Simulation summary

[optB88-vdW//rev-vdW-DF2] cyclo[CCCHCHCHCH] adsorbed on Rh(100) (remark: the same calculation in rev-vdW-DF2 missed its lab check): formation energy relative to CH4(g) and H2(g) = 5.37 eV
[r2SCAN + one-dimensional multiphonon theory with HSE06 coupling] HfZrO4 (Pc), pair made of a fluorine dopant on an oxygen site and an interstitial hydrogen atom, on the O sublattice with 1 Hf and 2 Zr neighbours, average bond length 2.11 Å, total magnetization 1 μB for q = +1 and 0 μB for q = 0, in a metastable structure at q = 0 (remark: one charge is never the lowest (negative U); from an extrapolated curve; other routes probably dominate; such values missed their lab check badly, and real capture can be far faster): direct multiphonon-emission cross section for conduction-band electron capture at 300 K, q = +1 = 2.6e-17 cm²
[a mean-field microkinetic model on rev-vdW-DF2 (worse than guessing on published processes)] thermal atomic layer deposition of CoSi2 from Co(CH2CHCH2)(CO)3, followed by SiH4 and then H2, on the mixed Co/Si-terminated CoSi2(110) surface, doses: 10 Pa for 2 s then 100 Pa for 10 s then 100 Pa for 10 s, with 5 s purges (remark: this model missed its lab check; the model has no sink for the precursor's carbon, so any that stays limits growth; self-limited growth, with solid SiC favoured): net number of Co atoms deposited per unit area per cycle at 400 °C = 0.31 atoms/nm², net number of Si atoms deposited per unit area per cycle at 400 °C = 0.62 atoms/nm²
[DFT-r2SCAN] In-Ga-Zn oxide (amorphous, 1:3:6 metal atomic ratio), Zn atom (bonded to 3 O; 2.49 Å from the defect) at interstitial H (charge -1; as a hydroxyl; nearest metals Zn at 2.3 Å, Zn at 2.5 Å, Ga at 2.6 Å, Ga at 2.6 Å and Zn at 2.7 Å) (remark: such values missed their lab check; a learned potential made the glass; it may ionize in a larger cell; metals trap two of the electrons, and in HSE06 such forms are almost never as stable as charge +1): ⁶⁷Zn C_Q = -29.9 MHz, η (EFG) = 0.31
[DD-PBE0 on HSE06 geometries] wurtzite ZnO, pair made of a silver dopant on a zinc site and a zinc vacancy, charge +1, spin 1, about C1 symmetry, nucleus: O with 3 Zn at 1.96 to 2.00 Å and 1 Ag at 2.25 Å, 6.22 Å from the atom with the most spin (remark: the ground state is unsure): ¹⁷O hyperfine coupling (Axx + Ayy + Azz)/3 = -17.4 MHz, electron–nuclear dipolar coupling constant T for ¹⁷O (A∥ = A_iso + 2T) = -12.4 MHz, CQ(¹⁷O) = -4.31 MHz, Voronoi atomic spin population ρ = 0.151 electrons
[DFT-HSE06] monoclinic HfO2 (P21/c), Sc on Hf's site next to W on Hf's site, charge +2, spin 1/2, about C1 symmetry, nucleus: Hf with 7 O at 2.03 to 2.20 Å, 2.14 Å from the atom with the most spin (remark: the isotropic part lacks core polarization): smallest-magnitude principal value of the ¹⁷⁷Hf hyperfine tensor = -17.2 MHz, intermediate-magnitude principal value of the ¹⁷⁷Hf hyperfine tensor = -18.4 MHz, ¹⁷⁷Hf principal hyperfine coupling constant (largest in magnitude) = -20.2 MHz
[DFT-HSE06] fluorite CaF2, V_Ca-mediated Na_Ca diffusion, path: the lowest for long-range travel, charge -3 (remark: the pair may not be bound; not checked against measurements): barrier height for migration = 1.87 eV, migration volume (positive if pressure raises the barrier) = 11.0 Å3, minimum ∂Em/∂ε_biax over orientations, (001) plane, tensile strain positive = -157 meV/%, strain derivative of the migration barrier for biaxial strain in the (001) plane (tensile positive), maximum over orientations = -9 meV/%, lowest (signed) strain coefficient of the migration energy among orientations, under uniaxial tension along [110] = -60 meV/%, highest change in migration barrier per unit tensile strain over all orientations, uniaxial stress along [110] = 56 meV/%
[DFT-HSE06] rutile TiO2 (P42/mnm), Ru on Ti's site, charge +1, spin 3/2, about D2h symmetry, nucleus: Ti with 6 O at 1.93 to 2.02 Å, 3.59 Å from the atom with the most spin, mean of 4 alike (remark: hardly checked against measurements for such a metal): isotropic part of the ⁴⁷Ti hyperfine tensor = -0.75 MHz, ⁴⁷Ti anisotropic hyperfine coupling b (A∥ = a + 2b) = -0.17 MHz
[r2SCAN+rVV10] Si(100)-(2×1) with a monolayer of hydrogen (one H on every dimerized Si), reaction Si-H* + AlMe2Cl → Si-Me* + AlHMeCl (ligand's swap with surface hydrogen), A_cell = 1.18 nm²: final length of the Si-C bond formed in the reaction = 1.88 Å
[B2GP-PLYP-D3(BJ)//ωB97X-D3(BJ)] gas-phase dissociation MgCp(NEt2) → Mg(NEt2) + Cp (remark: not checked against measurements): BDE(0 K) = 3.65 eV
[DFT-r2SCAN] non-crystalline Ga-Zn oxide of metal composition Ga:Zn = 1:2, Zn atom (bonded to 4 O; 2.56 Å from the defect) at an O vacancy (charge +2; the missing O was bonded to 1 Ga and 2 Zn; nearest metals Zn at 1.9 Å, Ga at 2.2 Å, Zn at 2.6 Å, Ga at 3.2 Å and Ga at 3.9 Å) (remark: not checked against measurements; a learned potential made the glass; includes a lasting rearrangement of the glass; without the cell's charged background, about 0.2 eV higher per unit of positive charge; with the core hole its sign may differ): Zn 1s binding energy shift in the initial-state approximation, relative to the Zn mean in the pristine film = -0.06 eV, initial-state ΔBE(Zn 1s) vs. the same atom without the defect = 0.30 eV
[PBE0-D3(BJ) on r2SCAN+rVV10 geometries] amorphous Si40O70 cell representing SiOₓ at x = 1.75, one NH3 molecule, at one cell's bottleneck, in a ring of 10 Si and 9 O atoms, centred 1.86 Å from the nearest atom of the undisturbed glass, closest contact H to O 2.09 Å (remark: not checked against measurements; the glass is a bond-switching model; a lower path may be missing): permeation activation energy EP (maximum along the most favorable pathway through the glass, measured from the free gas) = 0.56 eV, diffusion energy barrier ΔE_diff (top of the easiest pathway through the glass, with the lowest-energy site as zero) = 1.29 eV
[r2SCAN+rVV10] freestanding HfO2 membrane with (111) faces and 6 cation layers, derived from the monoclinic P21/c polymorph, bare slab, 2 Al_Hf + 1 V_O per 49 Å² cell, Al in the topmost cation layer (remark: not checked against measurements): mean effective coordination number (ECoN) of Al = 3.95, average Al bond length = 1.792 Å, mean QTAIM charge of Al = 2.48 e, minimum distance between aluminum atoms = 3.37 Å, d_min(Al–V_O) = 2.43 Å, bond-vector change averaged over bonds far from the dopants = 0.01 Å
[r2SCAN+rVV10] substitutional P on the Cl site in freestanding BiOCl monolayer (remark: depends on the cell's size; the same atoms are lower as another defect; one charge is never the lowest in HSE06 (negative U); such values missed their lab check): E(+1/0) - E_VBM = 1.63 eV, E_CBM - E(+1/0) = 1.56 eV, (+1/0) transition level referenced to vacuum = -6.08 eV
[LAK on r2SCAN geometries] non-crystalline Ga-Zn oxide of metal composition Ga:Zn = 1:1, Zn atom (bonded to 4 O; 3.67 Å from the defect) at interstitial H (charge -1; as H on metal; nearest metals Zn at 1.7 Å, Zn at 1.7 Å, Zn at 3.2 Å, Ga at 3.3 Å and Ga at 3.3 Å) (remark: such values missed their lab check; a learned potential made the glass; usually not the lowest form at this charge; the sign means little, as η is near 1): ⁶⁷Zn C_Q = 18.6 MHz
[DD-PBE0 on HSE06 geometries] HfSiO4 (I41/amd), yttrium dopant on a hafnium site, charge 0, spin 1/2, about C1 symmetry, nucleus: O with 1 Si at 1.66 Å and 2 Hf at 2.20 to 2.28 Å, 2.31 Å from the atom with the most spin (remark: the defect's images may have set the spin's place): ¹⁷O hyperfine coupling (Axx + Ayy + Azz)/3 = -51.2 MHz, electron–nuclear dipolar coupling constant T for ¹⁷O (A∥ = A_iso + 2T) = -54.7 MHz, CQ(¹⁷O) = 4.15 MHz, Voronoi atomic spin population ρ = 0.327 electrons
[TASK on r2SCAN geometries] crystalline AlSb (F-43m) containing 6.25 Mg_Al impurities per hundred Al sites (1.1×10²¹ cm⁻³), without spin-orbit coupling, r2SCAN+rVV10 cell size and shape kept as before doping, periodically spaced neutral dopants (remark: not checked against measurements): zone-folding-corrected Fermi velocity ratio vF(doped)/vF(undoped band) = 0.93, unfolded-band spectral weight at kF = 83 %, Mg character of the band at the Fermi surface = 0.9 %, projected weight of the undoped band on the atom to be replaced, at the Fermi surface = 0.8 %
[LDA on r2SCAN+rVV10 geometries] a shorted capacitor of polar (Pca21) ZrO2 (001) between Ta-ended TaN(111) electrodes, 8 cation planes thick, rock-salt TaN strained to fit the film, abrupt single-domain model, polarization counted from cubic fluorite (remark: the same calculation in HSE06 missed its lab check; an electrode reconstructed): electron Schottky barrier height with polarization pointing toward the interface = 1.32 eV
[harmonic transition-state theory on rev-vdW-DF2] the reaction Ru(CH2CHCHCH2)(PhEt)* → Ru(cyclo[C(CH2CH2)CHCHCHCHCH])(CH2CHCHCH2)* + H* on Ru(10-15) precovered with 11.8 H per nm², 1.69 nm² cell, PhEt: ethylbenzene (remark: this method missed its lab check on clean surfaces' barriers; may be too fast, as any rise to the separated fragments isn't counted): log10(reaction probability per collision from the gas) at 300 °C, site blocking by the layer ignored = 0.0
[DFT-r2SCAN] In-Ga-Zn oxide (amorphous, 1:4:1 metal atomic ratio), Ga atom (bonded to 4 O at 1.78 to 1.87 Å) (the higher in coupling of 2 such), melt-quench model no. 5, without defects (remark: such values missed their lab check; a learned potential made the glass): quadrupole interaction constant C_Q of the ⁷¹Ga nucleus = -20.9 MHz, η (EFG) = 0.65
[r2SCAN-D4/SMD//B3LYP-D4] Si-O bond breaking by aqueous F⁻ etchant in the SiF3-OAl(OH)2(H2O) cluster model of Al silicate, with 3 extra explicit water molecules and 1 M etchant, via an associative route (remark: this method missed its lab check; the change with temperature is unreliable; the metal has fewer neighbors than in many solids, so may react far more easily than its film; the metal may hold too few waters; forms with a further bridge, which can be much lower, were left out): log10(k_Eyring/s⁻¹) per bond at 80 °C with 1 mol/L etchant = 8.3
[DFT-r2SCAN] diffusion of the pair of substitutional O and a vacancy on N sites along the Σ17 (410)[001] symmetric tilt grain boundary in rock-salt TiN (remark: not checked against measurements): Em along [001] = 2.46 eV, Em along [1-40] = 2.94 eV, minimum migration barrier over directions, relative to the bulk value = -0.95 eV, migration barrier in the easiest direction minus the bulk's, plus the segregation energy = -1.23 eV
[DFT-r2SCAN] non-crystalline In-Zn oxide of metal composition In:Zn = 2:1, 24 Zn atoms, melt-quench model no. 4, without defects (remark: such values missed their lab check; a learned potential made the glass): overall mean magnitude of the ⁶⁷Zn NMR quadrupolar coupling C_Q = 19.6 MHz, mean absolute ⁶⁷Zn C_Q of the 16 ZnO4 sites = 18.9 MHz, mean absolute ⁶⁷Zn C_Q of the 8 ZnO5 sites = 20.9 MHz
[PW6B95-D3(BJ)//ωB97X-D3(BJ)] reactant complex (RC) for Ti(CH3)Cl3 + HN(CH3)2 → Ti(N(CH3)2)Cl3 + CH4 (protolysis, gas phase), in the singlet electronic state (remark: not checked against measurements): H − H(separated reactants) at 298 K = -70.2 kJ/mol
[DFT-HSE06] β-Ga2O3 (C2/m), Be on Ga's site next to Fe on Ga's site, in its lowest form at each charge (remark: the supercell may bias an open shell's anisotropy; not checked against measurements): formation energy relative to the unstrained crystal at -1.5% hydrostatic volume strain, defect charge 0 = -111 meV, formation energy relative to the unstrained crystal at +1.5% hydrostatic volume strain, defect charge 0 = 100 meV, change in defect formation energy at -2% biaxial strain in the (001) plane for charge state 0 = -396 meV, change in defect formation energy at +2% biaxial strain in the (001) plane for charge state 0 = 367 meV, formation energy change ΔE_form of the defect in charge state 0 (uniaxial stress ∥ [100], -1% strain) = -30 meV, formation energy change ΔE_form of the defect in charge state 0 (uniaxial stress ∥ [100], +1% strain) = 23 meV
[DFT-HSE06] Ni adatom at the Se surface of suspended single-layer Janus 2H-MoSSe (remark: such sites, shapes and spins missed their lab check): total spin magnetization for charge state +1 = 1 Bohr magnetons, nearest-neighbor Ni–Se distance in charge state +1 = 2.33 Å, h_Ni above the outer atomic plane (q = +1) = 1.31 Å, Bader partial charge on the Ni atom, cell charge +1 = 0.53 e, total spin magnetization for charge state 0 = 0.0 Bohr magnetons, nearest-neighbor Ni–Se distance in charge state 0 = 2.20 Å
[DFT-r2SCAN] non-crystalline Ga-Zn oxide of metal composition Ga:Zn = 5:1, Zn atom (bonded to 4 O; 3.79 Å from the defect) at an O vacancy (charge +2; the missing O was bonded to 3 Ga; nearest metals Ga at 1.7 Å, Ga at 2.4 Å, Ga at 2.7 Å, Ga at 2.9 Å and Ga at 3.2 Å) (remark: not checked against measurements; a learned potential made the glass; without the cell's charged background, about 0.2 eV higher per unit of positive charge; with the core hole its sign may differ): Zn 1s binding energy shift in the initial-state approximation, relative to the Zn mean in the pristine film = -0.21 eV, initial-state ΔBE(Zn 1s) vs. the same atom without the defect = 0.02 eV
[DFT-r2SCAN] InP (F-43m), substitutional O on the P site at the In-core 90° Shockley partial, Burgers vector 1/6⟨112⟩, line along ⟨110⟩, glide plane (111), core structure: glide set, with the double-period reconstruction, one defect per 16.7 Å of line (remark: this method missed its lab check in Si; includes the potential of a charged line, which depends on the cell): defect–dislocation binding energy for q = +1, positive for attraction = 0.96 eV
[RPBE//rev-vdW-DF2] SiH3CH3 adsorbed on Si-terminated C54-TiSi2(111) precovered with 8.8 Br per nm², 1.36 nm² cell (remark: the same calculation in rev-vdW-DF2 missed its lab check on clean surfaces; the surface itself rearranges; an adsorbed state may be short-lived; the layer has a lower arrangement that the search missed; the search may have missed a lower arrangement of the layer; may include a further rebuilding of the surface; the layer is metastable; it binds differently on the clean surface): adsorption energy penalty vs. the clean surface (positive = weaker binding) = -0.06 eV
[PBE0-D3(BJ)/SMD//B3LYP-D4] aqueous-phase scission of the germanium–silicon bond in Ge(SiH3)(OH)2-SiH3 (a molecular model for SiGe) by HF, no further explicit waters, etchant at 1 mol/L, direct path with no adduct (remark: this method missed its lab check; ωB97M-V's barriers for Ge and SiGe are far above those from measured etch rates): Gibbs free energy barrier at 25 °C (largest rise from the reactants or any preceding minimum) = 177.0 kJ/mol, log10(k_Eyring/s⁻¹) per bond at 25 °C with 1 mol/L etchant = -18.2
[DFT-HSE06] H interstitial near where pseudomorphic Al0.25Ga0.75As meets the (001) face of GaAs, 5.7 Å into GaAs from interface 1, bonded to 1 As + 1 Ga at charge +1 and to 1 Ga at charge -1 (remark: one site in one model; a metastable level; this method missed its lab check): (+1/0) charge transition level above the VBM of GaAs = 1.24 eV, EC − Et (+1/0, GaAs) = 0.01 eV, (+1/0) charge transition level above the VBM of Al0.25Ga0.75As = 1.38 eV, EC − Et (+1/0, Al0.25Ga0.75As) = 0.19 eV
[LAK on r2SCAN geometries] non-crystalline In-Ga oxide of metal composition In:Ga = 1:5, Ga atom (bonded to 4 O; 3.04 Å from the defect) at an O vacancy (charge 0; the missing O was bonded to 1 In and 2 Ga; nearest metals Ga at 1.6 Å, Ga at 2.1 Å, In at 2.2 Å, Ga at 3.0 Å and Ga at 3.3 Å) (remark: such values missed their lab check; a learned potential made the glass): quadrupole interaction constant C_Q of the ⁷¹Ga nucleus = -15.6 MHz